Calculated properties

amorphous InGaO_x (In/Ga = 1/5), Ga atom (bonded to 4 O; to 5 O without the defect; 3.37 Å from the defect) at an O vacancy (charge +2; the missing O was bonded to 3 Ga; nearest metals Ga at 2.1 Å, Ga at 2.5 Å, Ga at 2.8 Å, Ga at 3.1 Å and Ga at 3.2 Å) by LAK on r²SCAN geometries (remark: such values missed their lab check; a learned potential made the glass; the sign means little, as η is near 1) -> C_Q(⁷¹Ga) -18.1 MHz
β-Si3N4(0001) with 6.0 NH2 and 6.0 NH per nm², reaction N-H* + N-Ti(NMe2)3* → (N)2Ti(NMe2)2* + HNMe2 (later ligand exchange; following N-H* + Ti(NMe2)4 → N-Ti(NMe2)3* + HNMe2; the grafted Ti is bonded to one NH of the surface), 1.50 nm² cell by HSE06-D3(BJ)//r²SCAN+rVV10 -> calculated electronic gap of the thin slab model with its surface states prior to the reaction step 3.93 eV, E_HOMO − E_vac of the slab before the reaction step -4.82 eV, lowest unoccupied eigenvalue of the slab prior to the step (E_vac = 0) -0.89 eV, calculated energy gap of the thin slab including surface states at the reaction's saddle point 3.60 eV
Si0.5Ge0.5(100)-2×1 with one H saturating the dangling bond of each dimer atom, etch step (*Si)Si(OH)3 + H2O(g) → *SiH + Si(OH)4(g) (H2O breaking the last Si-Si back bond; once the site has reacted with 2 H2O), Si site with initial bond lengths Si–O 1.63, 1.64, 1.64 Å and Si–Si 2.35 Å, 2.35 Å bond cleaved, 1.22 nm² cell by RPBE//r²SCAN+rVV10 (remark: r2SCAN+rVV10 missed its lab check on barriers; one random arrangement of the alloy) -> activation barrier relative to the adsorbed reactants 1.36 eV, transition-state energy relative to the separated reactants 1.17 eV
wurtzite GaN, defect pair of a Ge atom occupying a Ga lattice site and a N self-interstitial, charge +1, spin 1/2, about C1 symmetry, nucleus: N with 1 N at 1.33 Å, 1 Ge at 1.80 Å and 1 Ga at 1.91 Å, part of the defect, 1.33 Å from the atom with the most spin by DD-PBE0 on HSE06 geometries -> isotropic hyperfine parameter A_iso of ¹⁴N 8.05 MHz, axial part b of the ¹⁴N hyperfine interaction (A∥ = a_iso + 2b) 15.9 MHz, ¹⁴N NQCC -4.34 MHz, Voronoi spin population of the atom 0.293 electrons
monoclinic HfO2 [P21/c], Sn on Hf's site next to Ta on Hf's site, net spin 0 μB at charge -1 and 1 μB at charge -2, in a metastable form at charge -1 by HSE (remark: the host also self-traps holes; such energies were too low in their lab check) -> photon energy of vertical emission on hole capture at charge -2, if radiative 4.08 eV
interstitial Rh in a-SiN:H with 20 at.% H, in charge state 0, mean value across supercells by HSE06 on r²SCAN geometries (remark: not checked against measurements; the glass is a bond-switching model; a lower path may be missing; the guest binds to a flaw of the glass in some cells) -> E_m (10 Å, from lowest-energy site) 2.08 eV
amorphous In-Ga oxide (In:Ga = 1:2), In atom (bonded to 5 O; 3.08 Å from the defect) at an O vacancy holding one H (charge -1; as H on metal; the missing O was bonded to 3 Ga; nearest metals Ga at 1.6 Å, Ga at 2.1 Å, Ga at 2.9 Å, In at 3.1 Å and In at 3.4 Å) by LAK on r²SCAN geometries (remark: such values missed their lab check, which had only other elements; a learned potential made the glass; metals trap two of the electrons, and in HSE06 such forms are almost never as stable as charge +1; includes a lasting rearrangement of the glass) -> ¹¹⁵In NQCC (C_Q) 187 MHz
(100)-oriented silicon (2×1 surface, 1 NH2 + 1 H on each dimer, all NH2 on one side of the dimer row), etch step (*Si)2(*SiH)Si(NH2) + HCl(g) → (*Si)2(*SiH)SiCl + NH3(g) (HCl replacing NH2), 1.18 nm² slab model by rev-vdW-DF2//r²SCAN+rVV10 (remark: r2SCAN+rVV10 missed its lab check on barriers; a higher saddle may lie on the way; the saddle covers only a later part of the step; the saddle covers only part of the step) -> reverse activation energy relative to the adsorbed products 0.46 eV
aqueous cleavage of the Si-O bond of SiF3-OSO2OH (a cluster model of SiO2 in sulfuric acid) by HF, microsolvated by 3 extra waters, 1 mol/L etchant, associative route by ωB97M-V/SMD//B3LYP-D4 (remark: this method missed its lab check) -> relative Gibbs energy of the intermediate adduct (25 °C, separated reactants taken as zero) -65.6 kJ/mol, relative free energy of the product complex (PC) at 25 °C, with the sum of the isolated reactants set to zero -63.3 kJ/mol
amorphous SiO2 with 4.1 OH/nm², reaction O-H* + SiH(NMe2)3 → O-SiH(NMe2)2* + HNMe2 (first ligand exchange), lateral cell area of 1.45 nm² by HSE06-D3(BJ)//r²SCAN+rVV10 (remark: r2SCAN+rVV10 missed its lab check on barriers; a higher saddle may lie on the way; a lower path may exist; one patch of a glass that a learned potential made; the saddle covers only a later part of the step; the saddle covers only part of the step) -> reverse activation energy from the adsorbed products 0.66 eV
a single Sb adatom at an A step (with a square microfacet) of Al(111) by GGA-PBEsol (remark: the same calculation in r2SCAN+rVV10 missed its lab check on barriers) -> upper-terrace diffusion barrier (hopping) 0.191 eV, hop barrier for an adatom attached at the step's foot, moving along the step 0.356 eV, energy barrier for an adatom at the upper step edge to hop down to the lower terrace 0.507 eV, saddle-point energy for hopping down the step relative to the terrace-diffusion saddle point 0.319 eV, activation energy for step descent via the exchange mechanism, starting at the upper edge 0.399 eV, Ehrlich-Schwoebel (ES) barrier, exchange mechanism, as descent saddle minus terrace saddle 0.211 eV
amorphous InZnO_x (In/Zn = 5/1), O atom (bonded to 4 In at 2.07 to 2.40 Å), pristine structure from quench run 5 by r²SCAN (remark: such values missed their lab check; a learned potential made the glass) -> ¹⁷O quadrupole coupling constant (C_Q) 1.93 MHz, quadrupolar asymmetry parameter η_Q 0.75
the third transition state in the aqueous cleavage of the Si-O bond of SiF-O at a corner of the cube Si8O12, whose other corners bear H (a cluster model of SiO2) by HF, 3 further explicit waters, etchant at 1 mol/L, associative path; at this point: Si-O breaks by ωB97M-V/SMD//B3LYP-D4 -> Wiberg index of the scissile Si–O bond to the leaving group 0.28, IAO atomic charge at the Si centre 2.00 e, IAO charge on the leaving O -0.87 e
an O dangling bond (backed by two Hf) near the interface of amorphous HfO2 on monolayer MoS2, 1.2 Å into the amorphous HfO2 from interface 1, total charge 0, reaction: O-H + H′2 → O-H′ + HH′ by HSE06+D3(BJ) + transition-state theory with a kT/h prefactor (remark: one path at one site in one model; not checked against measurements) -> log10 of the ZPE-corrected forward rate constant in s⁻¹ at 125 °C -1.8, log10 of the ZPE-corrected forward rate constant in s⁻¹ at 400 °C 4.5, common logarithm of the zero-point-corrected back-reaction rate in s⁻¹ at 125 °C -1.8, common logarithm of the zero-point-corrected back-reaction rate in s⁻¹ at 400 °C 4.4
amorphous oxide with a metal composition of In:Ga:Zn = 3:1:1, O atom (of a hydroxyl; neighbours Ga at 1.88 Å (which has 4 O), Zn at 2.15 Å (5 O), In at 2.32 Å (6 O); H at 1.023 Å; 1.02 Å from the defect) at interstitial H (charge +1; as a hydroxyl; nearest metals In at 2.5 Å, Ga at 2.6 Å, Zn at 2.6 Å, In at 2.6 Å and In at 2.7 Å) by LAK ΔSCF on r²SCAN geometries (remark: a learned potential made the glass; without the cell's charged background, about 0.2 eV higher per unit of positive charge) -> O 1s core-level shift (CLS) from the mean O binding energy in the pristine film 1.29 eV
reaction NiCp(NO)* → Ni(Cp)* + NO* on Si-terminated NiSi2(111) precovered with 7.8 Cl per nm², lateral cell area: 1.15 nm² by RPBE//rev-vdW-DF2 (remark: the surface itself rearranges; the layer rearranges into a higher form than its reference, and a lower one may exist; any barrier to entering the layer is left out; only an estimate, as no saddle converged) -> apparent activation energy relative to the gas-phase reactant 3.00 eV
interstitial H near the interface of SiO2 on Si(001) under 1.5% biaxial tension, 1.2 Å into the amorphous SiO2 from interface 1, bonded to 1 Si at charge +1, bonded to 1 H at charge -1 by HISS (remark: one site in one model; a metastable level in HSE06; its rebonding leaves an atom further out short of a bond; the defect moves or rebonds away from this site; the H stays a proton, with its electrons on the stack's own atoms; not converged with the cell's size; its depth differs with its charge; the same calculation in HSE06 missed its lab check) -> E(0/-1) − E_V, with E_V of Si 1.08 eV
Ta2Si [I4/mcm], isolated [001] nanowire with a diameter of 0.98 nm, made, Ta16Si8 per period, 24 atoms in total by PBEsol on rescaled r²SCAN geometries (remark: partly reconstructed from the ideal cut; functionals differ widely on its moments; another spin state competes) -> Fermi-level DOS per atom 1.05 states/(eV atom)
5-fold site on the ScF3(100) surface, reaction Sc(SCH3)* + 2 F* → Sc vacancy + ScF2(SCH3)(g) at a top Sc atom (originally bonded to 5 F), A = 1.62 nm² per surface cell by HSE06-D3(BJ)//r²SCAN+rVV10 (remark: not checked against measurements; includes a rearrangement of the surface; the vacancy's form may be peculiar to r2SCAN+rVV10) -> energy to desorb the etch product 6.19 eV
an extra Ta atom in amorphous Ni50Zr50, relaxed from the largest voids, mean over sites by PBEsol on r²SCAN geometries (remark: the same calculation in r2SCAN missed its lab check; a learned potential made the glass; single hops understate the barrier to diffusion) -> min E_m (single hop) 1.32 eV
Hf0.5Zr0.5O2 (polar orthorhombic Pca2₁) doped with Ba on 3.12% of the cation sublattice and charge-balanced by vacancies on 1.56% of O sites, uniform switching with polar-spacer interchange, (001) film, ε_biax = +1%, one quasirandom Zr16Hf15BaO63 cell by HSE06 on r²SCAN+rVV10 geometries -> calculated bandgap (at the transition state) 5.17 eV
Ni [Fm-3m], suspended (111)-oriented film, 0.2 nm in thickness,, 1 monolayer, 300 K, transport along [10-1] by r²SCAN on rescaled PBEsol geometries (remark: not checked against measurements) -> conductance per unit width in the ballistic limit 6.99 G₀/nm, ballistic Landauer conductance per cross-sectional area G/A 2.70 ×10¹⁵ S/m², ballistic conductance per unit area relative to bulk 1.59, CRTA conductivity divided by the bulk value at identical τ 2.04, ratio of majority-spin to total ballistic conductance 25 %
elementary reaction HCN* → CH* + N* on Si-terminated WSi2(112) (tetragonal phase) at a preadsorbed Si coverage of 14.5 nm⁻², lateral cell area: 1.24 nm² by RPBE//rev-vdW-DF2 (remark: the surface itself rearranges; the search may have missed a lower arrangement of the layer) -> reverse E_a relative to isolated adsorbed products 2.14 eV, apparent activation energy relative to the gas-phase reactant -0.71 eV, ΔE_TS relative to the clean surface (gas-phase reference for both) -0.84 eV
bare (111)-oriented Rh, gain peak (mostly the N-H stretch of NH bonded to N and two Rh) in the infrared difference spectrum (after less before, reacting groups only, field normal to the surface, 20 cm-1 line width) of the step N2H4 → NHNH2* + H* (N2H4 dissociates at a bond to H), A_cell = 1.0 nm² by r²SCAN+rVV10 (remark: such values missed their lab check in r2SCAN+rVV10; the product may have lower forms) -> vibrational frequency in the harmonic approximation 3406 cm⁻¹